First-principles data

According to PBEsol, Co₅RuGe₂Si (Amm2) has a formation energy of -0.2 eV per atom.

According to HSE06+D3(BJ), Hf2Zr2S5Te3 (Pm) (remark: doubtful: it includes the strain energy of another functional's geometry) has a formation energy of -1.5 eV per atom.

According to r2SCAN+D3(BJ), ZrSe2 (R-3m) has a formation energy of -1.6 eV per atom.

According to PET-OMat-S (machine-learned potential), KYTe₄ (P4/nbm) has a formation energy of -0.9 eV per atom.

According to LDA, PtSi₂ (Pnnm) (remark: doubtful: it includes the strain energy of another functional's geometry) has a formation energy of -0.5 eV per atom.

According to HSE06, PdPt₃S₈ (C2/m) (remark: doubtful: it includes the strain energy of another functional's geometry) has a formation energy of -0.1 eV per atom.

At the vdW-DF2 level, Mg₆TlIn₃Ga₆ (C2) (remark: doubtful: it includes the strain energy of another functional's geometry) shows a formation energy of 0.1 eV per atom.

At the vdW-DF-cx level, AgCu (R3̄m) (remark: doubtful: it includes the strain energy of another functional's geometry) shows a formation energy of 0.1 eV per atom.

At the r2SCAN level, Sr₃Pt₄Ge₂ (C2/m) shows a formation energy of -0.9 eV per atom.

At the r2SCAN level, Pb₃CdS₄ (Imm2) shows a formation energy of -0.6 eV per atom.

According to r2SCAN, TaMoN (Cm) has a formation energy of -0.6 eV per atom.

According to PET-OMat-S (machine-learned potential), TaSi₂C₃ (P3m1) has a formation energy of 0.4 eV per atom.

At the vdW-DF level, Co4NiCu (P3m1) (remark: doubtful: it includes the strain energy of another functional's geometry) shows a formation energy of 0.1 eV per atom.

According to AM05, Al₈C₂S₅O₃ (P1) (remark: doubtful: it includes the strain energy of another functional's geometry) has a formation energy of -1.2 eV per atom.

According to PBEsol, Ag₂GaAl₄ (R3̄m) has a formation energy of -0.1 eV per atom.

According to OFR2, MgZnPt₆ (Fm3̄m) has a formation energy of -0.5 eV per atom.

At the PET-MAD-S 1.6 (machine-learned potential) level, Y₂P₂TeSe (P1̄) shows a formation energy of -1.5 eV per atom.

According to PBEsol, FrLi₂As (Pmmn) has a formation energy of -0.6 eV per atom.

According to PET-OMAD-S+D3(BJ) (machine-learned potential), MgLiCuSiSTe3 (P1) has a formation energy of -0.5 eV per atom.

At the WC level, Mg₅Zr₄ (I4/mmm) (remark: doubtful: it includes the strain energy of another functional's geometry) shows a formation energy of 0.0 eV per atom.

At the SevenNet-l3i5+D3(BJ) (machine-learned potential) level, LaTaO4 (I41/a) shows a formation energy of -3.3 eV per atom.

At the PET-OMat-S (machine-learned potential) level, Pt₂Se₃S (P3̄m1) (remark: doubtful: it includes the strain energy of another functional's geometry) shows a formation energy of -0.4 eV per atom.

At the r2SCAN level, Mg₆Pd₂Zn (P3̄m1) shows a formation energy of -0.4 eV per atom.

According to r2SCAN, indium sulfide (In₂S₃) (R3̄c) has a formation energy of -0.8 eV per atom. When In2S3 (I41/amd) is measured, the formation enthalpy is -82.8 kcal/mol, or -0.718 eV/atom (Knudsen mass spectrometry).

According to PET-OMat-S (machine-learned potential), MnTe₄ (P4/mcc) (remark: not the ground state) has a formation energy of 0.0 eV per atom.

At the PET-OMat-S (machine-learned potential) level, AuSnBi (P3m1) shows a formation energy of -0.1 eV per atom.

At the r2SCAN+rVV10 level, MgSnAt₄ (C2/m) (remark: doubtful: it includes the strain energy of another functional's geometry) shows a formation energy of -0.9 eV per atom.

According to PET-OMAD-S (machine-learned potential), zirconium disulfide (ZrS₂) (Fd3̄m) has a formation energy of -1.6 eV per atom. In experiments on ZrS2 (P-3m1), the formation enthalpy is -135.3 kcal/mol, or -1.956 eV/atom (298 K).

According to BEEF-vdW, Fr₂WBr₆ (Fm3̄m) has a formation energy of -1.2 eV per atom.

At the BLYP level, Ta₅W₃ (Im3̄m) shows a formation energy of -0.1 eV per atom.

At the PBEsol level, Pb₄CdTe₃S₂ (Imm2) shows a formation energy of -0.4 eV per atom.

At the PBEsol level, AuAg₅ (P4/mmm) shows a formation energy of 0.0 eV per atom.